Computed values

nickel dichromate in P2₁/c, no. 14 by r2SCAN+U => largest atomic moment 1.66 μB, magnetisation 0.14 T, lead of parallel spins over the best other order 1 meV per magnetic atom
Nb3W in P4/mmm, spin-orbit: if heavy by Eliashberg theory (on r2SCAN's linear response, with PBEsol's spin-orbit correction) => superconducting temperature by isotropic Eliashberg theory in r2SCAN, with any correction for spin-orbit coupling 10.6 K, superconducting temperature by anisotropic Eliashberg theory in r2SCAN, with any correction for spin-orbit coupling 11.0 K, electron-phonon coupling λ 1.06, logarithmic mean energy of the phonons that couple 13.9 meV, Sommerfeld coefficient γ in r2SCAN, with any correction for spin-orbit coupling 19.84 mJ/(mol K²), London penetration depth without defects in r2SCAN, with any correction for spin-orbit coupling 41 nm
AuAsTe in C2/c, no. 15, temperature: 300 by Boltzmann equation in r2SCAN+rVV10 => mean lattice thermal conductivity at 300 K by the Boltzmann equation in r2SCAN 3.68 W/(m K), lattice thermal conductivity in its worst direction at 300 K by the Boltzmann equation in r2SCAN 1.88 W/(m K), ratio of the best direction's lattice thermal conductivity to the worst's at 300 K by the Boltzmann equation in r2SCAN 2.61, mean width of the phonons, as a share of their frequency, at 300 K by the Boltzmann equation in r2SCAN 0.85 %, share of the lattice thermal conductivity that is tunnelling between modes at 300 K by the Boltzmann equation in r2SCAN 1.60 %
MnZnS₂ in P-4m2, no. 115 by r2SCAN, from the elastic constants => longitudinal sound speed of a polycrystal 5.23 km/s, shear sound speed of a polycrystal 2.61 km/s, Debye temperature from the elastic constants 316 K
AlZnSbSe in Pmn2₁, no. 31 by r2SCAN+rVV10 => volume 25.7 Å³/atom
SnRu₄TaYGe in P4/mmm, no. 123 by DFT (r2SCAN) => shear modulus 106 GPa, Young's modulus 271 GPa
Al₂Co in Fm-3m, no. 225 by DFT (r2SCAN) => formation energy -0.19 eV/atom
Au₂CdSiTe₄ in I-42m, no. 121 by r2SCAN+rVV10 => formation energy -0.10 eV/atom
diphosphorus trisulfide in P2/c, no. 13 by r2SCAN+rVV10 => magnetic moment 0.00 μB/atom
Sc2RuSn in Fm-3m by DFT (r2SCAN) => density 6.71 g/cm³, cohesive energy 4.96 eV/atom, states at Fermi level 0.502 per eV per atom
Co3Ge2 in Pnma by DFT (r2SCAN) => volume 12.6 Å³/atom
CoMnSi₄ in C2/m, no. 12 by DFT (r2SCAN) => bulk modulus 189 GPa
Al₃Sr₂ in Fdd2, no. 43 by DFT (r2SCAN) => calculated band gap 0.00 eV
DyCsSb₂Se₅ in Pnma, no. 62 by hybrid DFT (HSE06) (remark: 4f levels left out) => calculated band gap 1.42 eV
HfZrSi2 in Amm2, (001) surface by DFT (r2SCAN) => surface energy 1.83 J/m2
Mg₇Pb₂₅Se₈S₂₄ in R3m, no. 160 by r2SCAN+rVV10 => magnetic moment 0.00 μB/atom
Ga₂Sc₂PbSr₃O₁₀ in P1, no. 1, temperature: 300 by Boltzmann equation in PET-MAD, on a structure that the potential relaxed and DFT didn't => share of the lattice thermal conductivity that is tunnelling between modes at 300 K by the Boltzmann equation in a learned potential 45.23 %, share of the heat-carrying phonons' scattering that is by four-phonon collisions at 300 K by the Boltzmann equation in a learned potential 10.7 %, free path beyond which half of the heat is carried at 300 K by the Boltzmann equation in a learned potential 1.9 nm, lattice thermal conductivity along a at 300 K by the Boltzmann equation in a learned potential 1.52 W/(m K), lattice thermal conductivity along b at 300 K by the Boltzmann equation in a learned potential 1.55 W/(m K), lattice thermal conductivity along c at 300 K by the Boltzmann equation in a learned potential 1.52 W/(m K)
calcium hydride in P4₂/mnm, no. 136 by DFT (r2SCAN) => formation energy -0.55 eV/atom [experiment: CaH2 (orthorhombic, Pnma): formation enthalpy -181.5 kJ/mol]
V₃Ba₅O₁₂I in P6₃/m, no. 176, temperature: 300 by Boltzmann equation in PET-MAD, on a structure that the potential relaxed and DFT didn't => mean lattice thermal conductivity at 300 K by the Boltzmann equation in a learned potential 0.79 W/(m K), lattice thermal conductivity in its best direction at 300 K by the Boltzmann equation in a learned potential 1.10 W/(m K), lattice thermal conductivity in its worst direction at 300 K by the Boltzmann equation in a learned potential 0.64 W/(m K), ratio of the best direction's lattice thermal conductivity to the worst's at 300 K by the Boltzmann equation in a learned potential 1.72, mean lattice thermal conductivity with one isotope of each element at 300 K by the Boltzmann equation in a learned potential 0.80 W/(m K), mean width of the phonons, as a share of their frequency, at 300 K by the Boltzmann equation in a learned potential 7.10 %
Ir₃Pt₂Tl₂KTe₁₀ in C2/m, no. 12 by HSE06 with spin-orbit coupling => band gap by HSE06 with spin-orbit coupling 0.12 eV, inversion energy by HSE06 (negative if inverted) 0.51 eV
Au₃Ag₂Rb(30-31) in P6/mmm, no. 191 by DFT (r2SCAN) => work function 3.65 eV
Mg₃Te₂Se in Imm2, no. 44 by r2SCAN+rVV10 => calculated band gap 2.76 eV
Ni2PtGeO6 in R3 by r2SCAN+U => magnetic moment 0.00 μB/atom
LaYCS in R3m, (10-11) surface by DFT (r2SCAN) => surface energy 1.15 J/m2
Ga₂ZnP₂S in Cmc2₁, no. 36 by DFT (r2SCAN) => shear modulus 48 GPa, Young's modulus 121 GPa
Zn2I5Cl in C2 by r2SCANh => calculated band gap 2.87 eV
MgMoN2 in P63/mmc by the Bethe-Salpeter equation for an X-ray absorption spectrum (on r2SCAN's bands) => cross-section at the first peak of the N K edge by the Bethe-Salpeter equation 3.71 Mb
La₃Si₆N₁₁ in P4bm, no. 100 by PBEsol, Reuss's bound at 300 K => Reuss bulk modulus at 300 K by PBEsol 150.1 GPa
ZrNbWO₁₀As in P4₂, no. 77 by r2SCAN+rVV10 => volume 13.2 Å³/atom
niobium oxytrifluoride in Cc, no. 9 by DFT (r2SCAN) => volume 13.7 Å³/atom
CdS₂(0001) in P6₃/mmc, no. 194 by r2SCAN+D4 => surface energy 0.14 J/m2
Cu₄Ge(100) in I4/m, no. 87 by DFT (r2SCAN) => work function 4.30 eV